Task: estimate the scalar-relativistic r²SCAN result for an isolated system of one neutral chromium atom and one neutral rhenium atom (lowest electronic state found, spin-unrestricted).
Answer: net number of unpaired spins (0.3 Å apart) 5, net number of unpaired spins (0.35 Å apart) 5, net number of unpaired spins (0.4 Å apart) 1, net number of unpaired spins (0.45 Å apart) 3, net number of unpaired spins (0.5 Å apart) 3 and net number of unpaired spins (0.6 Å apart) 3

Task: estimate the scalar-relativistic PBE0 result for an isolated system of one neutral zirconium atom and one neutral platinum atom (lowest electronic state found, spin-unrestricted) (remark: unlike r2SCAN's).
Answer: net number of unpaired spins (0.35 Å apart) 2 and net number of unpaired spins (0.4 Å apart) 0.00

Q: What does scalar-relativistic MP2 give for an isolated neutral Ba–Ba atom pair (lowest electronic state found, spin-unrestricted) (remark: unlike r2SCAN's)?
A: The net number of unpaired spins (0.9 Å apart) is 0.00, the net number of unpaired spins (1 Å apart) is 0.00, the net number of unpaired spins (1.3 Å apart) is 2, the net number of unpaired spins (1.5 Å apart) is 2 and the net number of unpaired spins (1.6 Å apart) is 2.

Task: estimate the scalar-relativistic Hartree-Fock result for an isolated pair of neutral C and Si atoms (lowest electronic state found, spin-unrestricted) (remark: unlike r2SCAN's).
Answer: net number of unpaired spins (0.15 Å apart) 2 and net number of unpaired spins (1.3 Å apart) 2

Task: estimate the scalar-relativistic CCSD(T) result for an isolated system of one neutral iodine atom and one neutral gold atom (lowest electronic state found, spin-unrestricted) (remark: unlike r2SCAN's).
Answer: net number of unpaired spins (0.6 Å apart) 2, net number of unpaired spins (0.7 Å apart) 2 and net number of unpaired spins (0.9 Å apart) 2

Task: estimate the scalar-relativistic r²SCAN result for an isolated system of one neutral fluorine atom and one neutral germanium atom (lowest electronic state found, spin-unrestricted).
Answer: net number of unpaired spins (0.45 Å apart) 1, net number of unpaired spins (0.5 Å apart) 3, net number of unpaired spins (0.6 Å apart) 3, net number of unpaired spins (0.7 Å apart) 3, net number of unpaired spins (0.8 Å apart) 1 and net number of unpaired spins (0.9 Å apart) 1

Task: estimate the scalar-relativistic Hartree-Fock result for an isolated pair of neutral Ga and Y atoms (lowest electronic state found, spin-unrestricted) (remark: unlike r2SCAN's).
Answer: net number of unpaired spins (1 Å apart) 4, net number of unpaired spins (1.6 Å apart) 2, net number of unpaired spins (1.8 Å apart) 2 and net number of unpaired spins (2 Å apart) 4

Task: estimate the scalar-relativistic r²SCAN result for an isolated system of one neutral titanium atom and one neutral antimony atom (lowest electronic state found, spin-unrestricted) (remark: spin-contaminated, so the true ground state's may differ).
Answer: net number of unpaired spins (0.3 Å apart) 1, net number of unpaired spins (2.2 Å apart) 1 and net number of unpaired spins (2.4 Å apart) 1

Task: estimate the scalar-relativistic LDA result for an isolated system of one neutral barium atom and one neutral lanthanum atom (lowest electronic state found, spin-unrestricted) (remark: unlike r2SCAN's).
Answer: net number of unpaired spins (1.5 Å apart) 3, net number of unpaired spins (1.6 Å apart) 3, net number of unpaired spins (2.2 Å apart) 1, net number of unpaired spins (2.4 Å apart) 1, net number of unpaired spins (2.6 Å apart) 1 and net number of unpaired spins (2.8 Å apart) 3

Task: estimate the scalar-relativistic LDA result for an isolated system of one neutral potassium atom and one neutral rubidium atom (lowest electronic state found, spin-unrestricted) (remark: unlike r2SCAN's).
Answer: net number of unpaired spins (0.4 Å apart) 0.00 and net number of unpaired spins (1.1 Å apart) 2

Task: estimate the scalar-relativistic Hartree-Fock result for an isolated system of one neutral carbon atom and one neutral gold atom (lowest electronic state found, spin-unrestricted) (remark: unlike r2SCAN's).
Answer: net number of unpaired spins (1.6 Å apart) 3

Task: estimate the scalar-relativistic r²SCAN result for an isolated pair of neutral Zr and Te atoms (lowest electronic state found, spin-unrestricted).
Answer: net number of unpaired spins (0.35 Å apart) 2, net number of unpaired spins (0.4 Å apart) 0.00, net number of unpaired spins (0.45 Å apart) 0.00, net number of unpaired spins (0.5 Å apart) 6, net number of unpaired spins (0.6 Å apart) 0.00 and net number of unpaired spins (0.7 Å apart) 0.00

Task: estimate the scalar-relativistic MP2 result for an isolated system of one neutral cesium atom and one neutral lead atom (lowest electronic state found, spin-unrestricted) (remark: unlike r2SCAN's).
Answer: net number of unpaired spins (0.9 Å apart) 3

Q: What does scalar-relativistic ωB97M-V give for an isolated pair of neutral He and Y atoms (lowest electronic state found, spin-unrestricted) (remark: unlike r2SCAN's)?
A: The net number of unpaired spins (0.1 Å apart) is 3, the net number of unpaired spins (0.125 Å apart) is 3, the net number of unpaired spins (0.2 Å apart) is 3, the net number of unpaired spins (0.25 Å apart) is 3, the net number of unpaired spins (0.7 Å apart) is 1 and the net number of unpaired spins (0.8 Å apart) is 1.

Q: What does scalar-relativistic r²SCAN give for an isolated system of one neutral strontium atom and one neutral technetium atom (lowest electronic state found, spin-unrestricted) (remark: spin-contaminated, so the true ground state's may differ)?
A: The net number of unpaired spins (0.35 Å apart) is 1, the net number of unpaired spins (2.2 Å apart) is 3 and the net number of unpaired spins (2.4 Å apart) is 3.

Task: estimate the scalar-relativistic ωB97M-V result for an isolated system of one neutral yttrium atom and one neutral zirconium atom (lowest electronic state found, spin-unrestricted) (remark: unlike r2SCAN's).
Answer: net number of unpaired spins (1.6 Å apart) 1 and net number of unpaired spins (2.4 Å apart) 1

Q: What does scalar-relativistic Hartree-Fock give for an isolated system of one neutral oxygen atom and one neutral technetium atom (lowest electronic state found, spin-unrestricted) (remark: unlike r2SCAN's)?
A: The net number of unpaired spins (1.4 Å apart) is 5.

Q: What does scalar-relativistic ωB97M-V give for an isolated system of one neutral bromine atom and one neutral xenon atom (lowest electronic state found, spin-unrestricted) (remark: unlike r2SCAN's)?
A: The net number of unpaired spins (0.5 Å apart) is 3.

Task: estimate the scalar-relativistic Hartree-Fock result for an isolated pair of neutral C and W atoms (lowest electronic state found, spin-unrestricted) (remark: unlike r2SCAN's).
Answer: net number of unpaired spins (0.5 Å apart) 2, net number of unpaired spins (0.8 Å apart) 4 and net number of unpaired spins (1 Å apart) 4

Task: estimate the scalar-relativistic MP2 result for an isolated system of one neutral nickel atom and one neutral cadmium atom (lowest electronic state found, spin-unrestricted) (remark: unlike r2SCAN's).
Answer: net number of unpaired spins (1.8 Å apart) 2 and net number of unpaired spins (2.2 Å apart) 0.00

Task: estimate the scalar-relativistic MP2 result for an isolated pair of neutral Ba and Hg atoms (lowest electronic state found, spin-unrestricted) (remark: unlike r2SCAN's).
Answer: net number of unpaired spins (0.6 Å apart) 0.00, net number of unpaired spins (2.8 Å apart) 0.00 and net number of unpaired spins (3 Å apart) 0.00

Q: What does scalar-relativistic r²SCAN give for an isolated system of one neutral cadmium atom and one neutral tin atom (lowest electronic state found, spin-unrestricted)?
A: The net number of unpaired spins (1.5 Å apart) is 2, the net number of unpaired spins (1.6 Å apart) is 2, the net number of unpaired spins (1.8 Å apart) is 2, the net number of unpaired spins (2 Å apart) is 2, the net number of unpaired spins (2.2 Å apart) is 2 and the net number of unpaired spins (2.4 Å apart) is 2.

Task: estimate the scalar-relativistic r²SCAN result for an isolated pair of neutral C and Fe atoms (lowest electronic state found, spin-unrestricted).
Answer: net number of unpaired spins (0.1 Å apart) 2, net number of unpaired spins (0.125 Å apart) 2, net number of unpaired spins (0.15 Å apart) 2, net number of unpaired spins (0.2 Å apart) 2, net number of unpaired spins (0.25 Å apart) 0.00 and net number of unpaired spins (0.3 Å apart) 0.00

Q: What does scalar-relativistic r²SCAN give for an isolated system of one neutral helium atom and one neutral nickel atom (lowest electronic state found, spin-unrestricted)?
A: The net number of unpaired spins (0.6 Å apart) is 0.00, the net number of unpaired spins (0.7 Å apart) is 0.00, the net number of unpaired spins (0.8 Å apart) is 0.00, the net number of unpaired spins (0.9 Å apart) is 0.00, the net number of unpaired spins (1 Å apart) is 0.00 and the net number of unpaired spins (1.1 Å apart) is 0.00.